Calculated properties

* V<sub>4</sub>MoPt<sub>5</sub>(110) surface (P4/mmm, no. 123), 5.7 Å thick layer: r2SCAN mean distance to the nearest neighbour 2.634 Å, distance between the film's outermost nuclei 3.714 Å, shortest distance between two atoms 2.609 Å
* CoMnS<sub>3</sub>(100) surface (P2<sub>1</sub>/m, no. 11), 17.0 Å thick layer: PBEsol mean distance to the nearest neighbour 2.213 Å, distance between the film's outermost nuclei 16.39 Å, shortest distance between two atoms 2.150 Å
* La2Zn6Ge3 (P-62m), (10-10) surface, 13.2 Å film: r2SCAN mean distance to the nearest neighbour 2.639 Å, distance between the film's outermost nuclei 11.74 Å, shortest distance between two atoms 2.468 Å
* V<sub>7</sub>Rh(100) surface (I4/mmm, no. 139), 8.4 Å thick layer: r2SCAN mean distance to the nearest neighbour 2.485 Å, distance between the film's outermost nuclei 6.298 Å, shortest distance between two atoms 2.424 Å
* Ti<sub>8</sub>AlSb<sub>2</sub>(100) surface (C2/m, no. 12), 13.3 Å thick layer: PBEsol mean distance to the nearest neighbour 2.725 Å, distance between the film's outermost nuclei 12.31 Å, shortest distance between two atoms 2.670 Å
* La<sub>2</sub>LuScO<sub>6</sub>(11-20) surface (P-6m2, no. 187), 7.5 Å thick layer: HSE06 mean distance to the nearest neighbour 2.117 Å, distance between the film's outermost nuclei 5.755 Å, shortest distance between two atoms 1.950 Å
* Sn3S4Se2 (C2/m), sheet, 1 layer: r2SCAN+D3(BJ) mean distance to the nearest neighbour 2.595 Å, height between the outermost atoms 3.248 Å, lattice constant a 3.713 Å, lattice constant b 19.26 Å
* Li<sub>2</sub>MgTiO<sub>4</sub>(100) surface (I-4m2, no. 119), 8.1 Å thick layer: HSE06 mean distance to the nearest neighbour 1.941 Å, distance between the film's outermost nuclei 6.649 Å, shortest distance between two atoms 1.791 Å
* CdHg2Se2Te (Cmc21), (110) surface, 13.2 Å film: r2SCAN mean distance to the nearest neighbour 2.663 Å, distance between the film's outermost nuclei 11.65 Å, shortest distance between two atoms 2.595 Å
* SrCaAuZn(010) surface (Amm2, no. 38), 8.6 Å thick layer: r2SCAN mean distance to the nearest neighbour 2.872 Å, distance between the film's outermost nuclei 6.678 Å, shortest distance between two atoms 2.601 Å
* MoPd2 (R-3m), (0001) surface, 6.7 Å film: r2SCAN mean distance to the nearest neighbour 2.713 Å, distance between the film's outermost nuclei 4.378 Å, shortest distance between two atoms 2.713 Å
* Co<sub>4</sub>Ni<sub>8</sub>Cu(100) surface (C2/m, no. 12), 7.7 Å thick layer: r2SCAN mean distance to the nearest neighbour 2.379 Å, distance between the film's outermost nuclei 7.163 Å, shortest distance between two atoms 2.329 Å
* ScHfAu<sub>4</sub>(010) surface (C2/m, no. 12), 7.0 Å thick layer: r2SCAN mean distance to the nearest neighbour 2.746 Å, distance between the film's outermost nuclei 5.243 Å, shortest distance between two atoms 2.724 Å
* TiIrGe(11-20) surface (P-6m2, no. 187), 8.5 Å thick layer: r2SCAN mean distance to the nearest neighbour 2.527 Å, distance between the film's outermost nuclei 6.860 Å, shortest distance between two atoms 2.408 Å
* Sc2GaAlN4 (C2/m), (010) surface, 4.6 Å film: HSE06 mean distance to the nearest neighbour 1.974 Å, distance between the film's outermost nuclei 3.108 Å, shortest distance between two atoms 1.854 Å
* CrRh<sub>2</sub>(001) surface (I4/mmm, no. 139), 11.0 Å thick layer: r2SCAN mean distance to the nearest neighbour 2.532 Å, distance between the film's outermost nuclei 8.864 Å, shortest distance between two atoms 2.519 Å